HISS gives self-trapped holes (a peroxide at charge +2) in amorphous Ga-Zn oxide (Ga:Zn = 5:1) (Fermi level at the conduction band minimum, against the perfect film) (remark: a learned potential made the glass; not checked against measurements, and a related check on crystals missed) a standard deviation over sites of the formation energy at the VBM, charge +2 of 0.28 eV. HSE06 on r2SCAN geometries gives an O atom (bonded to 3 Ga; 2.46 Å from the defect) at an O vacancy holding one H (charge -1; as H on metal; the missing O was bonded to 1 In and 3 Ga; nearest metals Ga at 1.8 Å, Ga at 2.0 Å, In at 2.5 Å, Ga at 2.5 Å and Ga at 3.1 Å) in amorphous 1:4:1 indium-gallium-zinc oxide (remark: such values missed their lab check; a learned potential made the glass; metals trap two of the electrons, and in HSE06 such forms are almost never as stable as charge +1) a ¹⁷O quadrupolar coupling constant C_Q of 4.91 MHz. RPBE ΔSCF on r2SCAN+rVV10 geometries predicts that a surface Ta atom (bonded to 10 Ta, and to B and Cl of the adsorbate; 0.1 Å above the adsorbate-free surface's top heavy atom; Ta-Ta 2.77 to 3.39 Å, Ta-adsorbate B 2.23 Å, Ta-adsorbate Cl 2.54 Å) beside reacted BCl3 (split into BCl (on Ta) and 2 × Cl (on Ta)) on pristine Ta(110) (coverage 0.81 per nm²) (remark: its lab check passed, but had no case like this; other products may be lower) has a Ta 4f7/2 binding energy (referenced to the Fermi level, calibrated to one measured line) of 21.82 eV and a Ta 4f7/2 binding energy shift relative to the substrate peak of 0.25 eV. LAK on r2SCAN geometries predicts that an O atom (neighbours Zn at 1.89 Å (which has 4 O), Ga at 1.90 Å (5 O), Ga at 1.99 Å (3 O); 3.13 Å from the defect) at an O vacancy holding one H (charge -1; as H on metal; the missing O was bonded to 2 Ga and 1 Zn; nearest metals Ga at 1.5 Å, Ga at 1.6 Å, Zn at 2.0 Å, Ga at 3.5 Å and Zn at 3.5 Å) in amorphous 1:3:2 indium-gallium-zinc oxide (remark: such values missed their lab check; a learned potential made the glass; metals trap two of the electrons, and in HSE06 such forms are almost never as stable as charge +1) has a ¹⁷O quadrupolar coupling constant C_Q of 4.28 MHz and an asymmetry ηQ of the quadrupole coupling tensor of 0.64. r²SCAN predicts that Mo diffusion along the Σ3 (111)[1-10] symmetric tilt grain boundary in fcc Rh (remark: this method missed its lab check) has a segregation energy, E_seg, with respect to the most stable bulk site in Rh (negative for attraction) of -0.06 eV. GGA-PBEsol gives randomly distributed substitutional In on Al sites in Al (Fm-3m, No. 225) (25.0 per 100 lattice sites) (remark: a cell changed shape, which a film might not allow) a N(EF) of 0.45 states/(eV atom). rev-vdW-DF2 gives the surface reaction Al(N(CH3)2)3(a) → Al(N(CH3)2)2(a) + N(CH3)2(a) on Al/Ni-terminated NiAl(110) with a preadsorbed CO density of 8.5 nm⁻² (1.64 nm² cell) (remark: this method missed its lab check on clean surfaces' barriers; the surface itself rearranges; any barrier to entering the layer is left out) an energy of the activated complex relative to the reactant in the gas phase of 0.23 eV. r²SCAN predicts that boron on the gallium sublattice at the Ga core of an undissociated 60° perfect dislocation in GaAs (F-43m, No. 216) (Burgers vector 1/2⟨110⟩, line along ⟨110⟩, glide plane (111), core structure: glide set, with a 5/7 ring and a single period, one defect per 16.0 Å of line) has a shortest bond length of B at the dislocation core in the 0 charge state of 2.09 Å, a Löwdin atomic charge of B at the dislocation core (defect charge state 0) of -0.42 e, a separation between the most favourable binding site and the centre of the dislocation core in charge state 0 of 4.4 Å and a Voronoi excess volume, before segregation, of its most favourable core site at charge 0 of -6.6 %.